{"compound": "gaseous K4(OSiMe3)4 in the saturated vapor over solid K4(OSiMe3)4", "system": "molecular crystal, space group F-43c, 2 formula units per primitive cell", "method": "rev-vdW-DF2", "remark": "this method missed its lab check on differences between like compounds; melting and decomposition are ignored; this method overstates metal-organics' vapor pressures, on average over tenfold; this functional's sublimation energies depend on the pseudopotentials", "mole fraction (at the temperature where the vapor pressure is 1 Torr)": 1}
{"compound": "elementary step Ti(CH3)2* → Ti(CH2)(CH3)* + H* at the Si/Ti-terminated (0001) surface of Ti5Si3", "method": "harmonic transition-state theory on RPBE//rev-vdW-DF2", "remark": "the program warned about an electronic state", "log10 of the forward rate constant in s⁻¹ (200 °C)": 5.8, "log10 of the forward rate constant in s⁻¹ (300 °C)": 7.1, "log10 of the forward rate constant in s⁻¹ (400 °C)": 8.0, "log10 of the backward rate constant in s⁻¹ (300 °C, per site at unit coverages)": 0.7}
{"compound": "Nb at an Ti site in a-Ti42Si8N50", "system": "arithmetic mean over sites", "method": "RPBE on r²SCAN geometries", "remark": "not checked against measurements; a learned potential made the glass; sites were chosen for an easy hop of the host's atom", "binding energy to a neighbouring Ti vacancy (positive if they attract) [eV]": 0.04, "barrier to hop into a neighbouring Ti vacancy [eV]": 1.20}
{"compound": "beta-Si3N4", "space_group": "P6_3/m, #176", "system": "complex formed by C replacing Si and C replacing Si (C_Si–C_Si), global-minimum configuration found for each charge state", "method": "HSE06 hybrid DFT", "remark": "the supercell may bias an open shell's anisotropy; not checked against measurements", "slope of the formation energy with tensile biaxial strain in the (001) plane (charge +1, Fermi level at the valence band top) [meV/%]": 192, "slope of the formation energy with tensile strain under uniaxial stress along [100] (charge +1, Fermi level at the valence band top, minimum over orientations) [meV/%]": -51, "slope of the formation energy with tensile strain under uniaxial stress along [100] (charge +1, Fermi level at the valence band top, maximum over orientations) [meV/%]": 168}
{"compound": "the reaction AlH2* → AlH* + H* on Al/Cu-terminated θ-CuAl2(101)", "method": "r²SCAN+rVV10//rev-vdW-DF2", "remark": "this method puts whole depositions too far uphill", "reaction energy (each species adsorbed separately) [eV]": -0.33}
{"compound": "GeTe", "space_group": "R3m, #160", "system": "polar rhombohedral structure, [10-11] uniaxial tension, remaining stresses fully relaxed", "method": "RPBE", "remark": "not checked against measurements; the functionals may not fail in the same way", "engineering tensile strain at the peak stress [%]": 8.8}
{"compound": "Si(110):H", "system": "reaction GeH3SiH3(g) + H* → GeH3* + SiH4(g) (exchange with a surface group; the molecule's Ge atom gives one of its own H atoms to the leaving group, and takes the surface's) at a surface Si atom, 1.25 nm² supercell", "method": "r²SCAN+rVV10", "remark": "the saddle covers only part of the step", "zero-point correction to the activation barrier (from the adsorbed state) [eV]": -0.04, "zero-point correction to the transition-state energy (relative to the separated reactants) [eV]": -0.03}
{"compound": "Ge on Si's site near the interface of pseudomorphic Si0.5Ge0.5 on Si(001)", "system": "0.7 Å into the Si from interface 1, at a site bonded to 1 Ge + 3 Si, Fermi level at the VBM of Si0.5Ge0.5, against Ge and Si", "method": "HISS", "remark": "one site in one model; not checked against measurements", "formation energy (charge 0) [eV]": 0.01}
{"compound": "orthorhombic (oIII, Pca2_1) Hf0.5Zr0.5O2 with 1.56% of its oxygen sites left vacant without charge compensation", "system": "biaxially strained (+2%) (111) film, single Hf16Zr16O63 SQS, coherent polarization reversal through the tetragonal structure", "method": "HSE06 on r²SCAN+rVV10 geometries", "computed band gap (at the transition state) [eV]": 2.38}
{"compound": "H3PO4-mediated Ge–Si bond hydrolysis in GeH2(OH)–SiH3 (SiGe cluster model) in water", "system": "3 additional explicit water molecules, 1 M etchant, direct pathway without adduct formation", "method": "r²SCAN-D4/SMD//B3LYP-D4", "remark": "this method missed its lab check; the change with temperature is unreliable; ωB97M-V's barriers for Ge and SiGe are far above those from measured etch rates", "log10 of the Eyring rate per bond in s⁻¹ (80 °C, 1 mol/L of etchant)": -12.4, "log10 of the Eyring rate per bond in s⁻¹ (160 °C, 1 mol/L of etchant)": -9.5}
{"compound": "reaction Al(dmap)Cl* → AlCl* + dmap* on Al-terminated NiAl(100)", "system": "dmap: 1-dimethylamino-2-propoxide", "method": "harmonic transition-state theory on rev-vdW-DF2", "remark": "this method missed its lab check on barriers; DFT didn't follow the whole path", "log10 of the forward rate constant in s⁻¹ (200 °C)": 5.4, "log10 of the forward rate constant in s⁻¹ (300 °C)": 6.8, "log10 of the forward rate constant in s⁻¹ (400 °C)": 7.7, "log10 of the backward rate constant in s⁻¹ (300 °C, per site at unit coverages)": 4.8}
{"compound": "gaseous SiMe2(OiPr)", "system": "name: isopropoxodimethylsilicon", "method": "binary-encounter-Bethe (BEB) theory on G0W0 levels//ωB97X-D3(BJ)", "remark": "not checked against measurements", "total electron-impact ionization cross section at 50 eV [Å²]": 19.4, "total electron-impact ionization cross section at 70 eV [Å²]": 20.4, "total electron-impact ionization cross section at 100 eV [Å²]": 19.8, "total electron-impact ionization cross section at 200 eV [Å²]": 15.5, "total electron-impact ionization cross section at 500 eV [Å²]": 9.03, "total electron-impact ionization cross section at 1000 eV [Å²]": 5.45}
{"compound": "(101) surface of α-cristobalite SiO2 with 4.9 Q³ silanols per nm²", "system": "reaction O-SiH2(NEt2)* + H2O2 → O-SiH2(OOH)* + HNEt2 (co-reactant's ligand exchange; following O-H* + SiH2(NEt2)2 → O-SiH2(NEt2)* + HNEt2; the grafted Si is bonded to one O of the surface), 1.63 nm² supercell", "method": "r²SCAN+rVV10", "remark": "other bonds change too", "computed gap of the thin slab with its surface states (after the step, with any gaseous product gone) [eV]": 5.67}
{"compound": "hafnon (HfSiO4)", "system": "Ge replacing Hf (Ge_Hf), total magnetic moment 1 μB for q = -1 and 0 μB for q = -2", "method": "HSE06 hybrid DFT", "remark": "one charge is never the lowest (negative U); such values missed their lab check", "emission width at 0 K (electron capture at charge -1) [eV]": 0.64, "emission width at 0 K (hole capture at charge -2) [eV]": 0.53}
{"compound": "amorphous Ga-Zn oxide (Ga:Zn = 1:1)", "system": "Ga atom (bonded to 5 O at 1.90 to 2.05 Å), defect-free, quenched sample 4", "method": "LAK on r²SCAN geometries", "remark": "such values missed their lab check; a learned potential made the glass", "quadrupole coupling C_Q of ⁷¹Ga [MHz]": 9.8}
{"compound": "near-surface diffusion of atomic O into the W(100) slab", "system": "O coverage 1.2 × 10¹⁴ cm⁻², on-surface → subsurface (to 2.15 Å depth), lowest-energy site for each", "method": "RPBE on rescaled rev-vdW-DF2 geometries", "remark": "the same calculation in rev-vdW-DF2 missed its lab check", "overall barrier (without zero-point energy) [eV]": 4.99}
{"compound": "ordered Hf0.5Zr0.5O2", "space_group": "Pc, #7", "system": "complex formed by Mg replacing Hf and H in an interstitial position (Mg_Hf–H_i), total magnetic moment 1 μB for q = 0 and 0 μB for q = -1, metastable configuration at q = 0", "method": "r2SCAN meta-GGA", "remark": "one charge is never the lowest (negative U); from an extrapolated curve; such values missed their lab check", "relaxation energy (charge 0, from the geometry of charge -1) [eV]": 0.99, "Huang Rhys factor (charge 0, from the geometry of charge -1)": 34}
{"compound": "an O vacancy near the interface of orthorhombic Hf0.5Zr0.5O2(100) on amorphous Al2O3", "system": "5.1 Å into the amorphous Al2O3 from interface 1, at a site bonded to 3 Al", "method": "HISS", "remark": "one site in one model; a nearby site is lower; a lower state of another sort isn't counted; a lower structure may be missing; the same calculation in HSE06 missed its lab check", "transition level above valence band of orthorhombic Hf0.5Zr0.5O2 (+2/0) [eV]": 5.23}
{"compound": "Sn–N bond scission by HF(aq) in the SnF3-NHSn(OH)3 cluster model of an oxidized Sn nitride surface", "system": "microsolvated by 3 extra waters, 1 mol/L etchant, metal binds the entering ligand first", "method": "LC-ωPBE-D3(BJ)/SMD//B3LYP-D4", "remark": "this method missed its lab check; the change with temperature is unreliable; rough, as its top isn't a saddle; the metal has fewer neighbors than in many solids, so may react far more easily than its film; the metal may hold too few waters; ωB97M-V's barriers on metals are below measured ones; forms with a further bridge, which can be much lower, were left out", "log10 of the Eyring rate per bond in s⁻¹ (80 °C, 1 mol/L of etchant)": -2.0}
{"compound": "Al3Hf", "space_group": "I4/mmm, #139", "system": "free-standing [100] nanowire (d = 1.49 nm), D0₂₂ phase, 40 atoms per 1D unit cell, Al30Hf10", "method": "RPBE on rescaled r²SCAN geometries", "remark": "partly reconstructed from the ideal cut; functionals differ widely on its moments", "largest atomic magnetic moment [μB]": 0.17, "lowest atomic magnetic moment (negative if opposed to the largest) [μB]": -0.01, "net sum of the atomic magnetic moments (per 40-atom cell) [μB]": 0.33}
{"compound": "Cu substituting for Si at the B20 CoSi(001)/Ti-terminated TiN(111) coincidence interface", "system": "one solute per 1.15 nm² of interface, lattice-matched at 6:15 surface cells with a 0° twist, mismatch strain of 1.5% and -2.4% taken up by TiN", "method": "DFT (PBEsol)", "remark": "the same calculation in r2SCAN missed its lab check; an idealized interface, with no sites tried inside the TiN; the interface was relaxed in a higher electronic state; the conductor would break within itself first", "Rice-Wang change in the work of separation per solute atom (negative if embrittling) (solute on the CoSi fracture surface) [eV]": 0.57}
{"compound": "Ge", "system": "complex formed by a Ga substitutional and a N substitutional (Ga_Ge–N_Ge), at the measured lattice, charge 0, C3v symmetry, local vibrational mode: the highest of 2, 2-fold degenerate", "method": "HSE06 hybrid DFT", "harmonic wavenumber (64-site cell, one k-point) [cm-1]": 439}
{"compound": "Ru", "space_group": "P6_3/mmc, #194", "system": "pair of substitutional molybdenum (replacing ruthenium) and interstitial nitrogen atoms, supercell size: 96 sites", "method": "r2SCAN meta-GGA", "remark": "not checked against measurements; only an order of magnitude, with no vibrational entropy", "log10 of the equilibrium pairing constant (the pairs' concentration over the product of the lone atoms', all per host atom, in dilute solution at 100 °C)": 6.5, "log10 of the equilibrium pairing constant (the pairs' concentration over the product of the lone atoms', all per host atom, in dilute solution at 400 °C)": 3.9}
{"compound": "AlN", "system": "Sr replacing Al (Sr_Al), charge 0, spin 1/2, about Cs symmetry, nucleus: Al with 4 N at 1.87 to 1.90 Å, 3.2 Å from the atom with the most spin, mean of 2 alike", "method": "HSE06 hybrid DFT", "remark": "the isotropic part lacks core polarization", "isotropic ²⁷Al hyperfine coupling a [MHz]": 1.07, "axial ²⁷Al hyperfine coupling b (A∥ = a + 2b) [MHz]": 0.52}